SiH2Br2 adsorbed on Mo/Si-terminated tetragonal MoSi2(110) | rev-vdW-DF2 (remark: some starts fell apart, so it may be short-lived) | change in zero-point energy upon adsorption -0.06 eV | net QTAIM charge on the adsorbate -0.69 e | Δφ on adsorption at 1.25 nm² per adsorbate 0.20 eV
Al(C₂H₅)₂F on the Al/Ru-terminated (110) surface of RuAl | rev-vdW-DF2 | change in zero-point energy upon adsorption -0.01 eV | net QTAIM charge on the adsorbate 0.06 e | Δφ on adsorption at 1.01 nm² per adsorbate -0.40 eV | highest harmonic wavenumber of the adsorbate 3003 1/cm
HfF₄ on the Hf/N-terminated (100) surface of HfN | rev-vdW-DF2 | change in zero-point energy upon adsorption 0.02 eV | net QTAIM charge on the adsorbate -0.91 e | Δφ on adsorption at 1.03 nm² per adsorbate 1.08 eV | highest harmonic wavenumber of the adsorbate 610 1/cm
Al(CH3CH(CH2)CH3)2(iPr-amd) adsorbed on Al/Cu-terminated θ-CuAl2(101), iPr-amd: N,N'-diisopropylacetamidinate | rev-vdW-DF2 | change in zero-point energy upon adsorption 0.02 eV | net QTAIM charge on the adsorbate -0.46 e | Δφ on adsorption at 1.88 nm² per adsorbate -0.79 eV | highest harmonic wavenumber of the adsorbate 3095 1/cm